We ran r2SCAN on the complex formed by interstitial Cu and a Sc substitutional on Hf in monoclinic HfO2 [P2_1/c] (most favourable atomic arrangement for each defect charge) (remark: not checked against measurements) and found that its transition level above valence band (+1/0) is 2.09 eV, its pressure coefficient of the transition level's height above the valence band (+1/0) is -5 meV/GPa and its pressure coefficient of the transition level's depth below the conduction band (+1/0) is 10 meV/GPa. We ran HSE06 on Cl on As's site in InAl3As4 [P-43m] (an ordered alloy) and found that its transition level above valence band (+2/0) is 1.24 eV and its transition level below conduction band (+2/0) is 0.92 eV. When a Mo substitutional on Al in corundum (Al2O3) (net spin moment: 1 μB for charge -2, 0 μB for charge -3) is calculated with DD-r²SCAN, the transition level above valence band (-2/-3) is 9.20 eV and the transition level below conduction band (-2/-3) is 0.95 eV. We ran r2SCAN on Fe on Ga's site next to Li on Ga's site in wurtzite GaN [P63mc] (in its lowest form at each charge) (remark: its two charges lie on unlike sites or axes; not checked against measurements) and found that its transition level above valence band (-1/-2) is 1.20 eV, its pressure coefficient of the transition level's height above the valence band (-1/-2) is 9 meV/GPa and its pressure coefficient of the transition level's depth below the conduction band (-1/-2) is 26 meV/GPa. We ran HSE06 on the complex formed by a Sn substitutional on Si and a Ga substitutional on Si in quartz (SiO2) [P3_221] (most favourable atomic arrangement for each defect charge) (remark: the pair may not be bound; not checked against measurements) and found that its transition level above valence band (0/-1) is 1.55 eV, its pressure coefficient of the transition level's height above the valence band (0/-1) is 23 meV/GPa and its pressure coefficient of the transition level's depth below the conduction band (0/-1) is 82 meV/GPa. When the complex formed by interstitial H and a N substitutional on O in C-type Sc2O3 (most favourable atomic arrangement for each defect charge) is calculated with DD-r²SCAN (remark: the pair may not be bound; not checked against measurements), the transition level above valence band (0/-2) is 5.23 eV, the pressure coefficient of the transition level's height above the valence band (0/-2) is 13 meV/GPa and the pressure coefficient of the transition level's depth below the conduction band (0/-2) is -5 meV/GPa. We ran HSE06 on the complex formed by the O vacancy and a La substitutional on Zr in ordered Hf0.5Zr0.5O2 [Pc] (1Hf+2Zr-coordinated O site (mean 2.11 Å), net spin polarization 0 μB in the -1 charge state and 1 μB in the -2 charge state) (remark: one charge is never the lowest (negative U)) and found that its transition level above valence band (-1/-2) is 5.25 eV and its transition level below conduction band (-1/-2) is 0.37 eV. When the complex formed by interstitial H and a N substitutional on O in monoclinic InGaZnO4 [P2/m] (cation-ordered model, O sublattice site surrounded by 2 Ga + 2 Zn at 2.03 Å on average, spin moment 1 μB at charge +1 and 0 μB at charge 0, higher-energy local minimum at charge +1) is calculated with DD-r²SCAN (remark: one charge is never the lowest (negative U); the pair isn't bound at some charges), the transition level above valence band (+1/0) is 1.02 eV and the transition level below conduction band (+1/0) is 3.06 eV.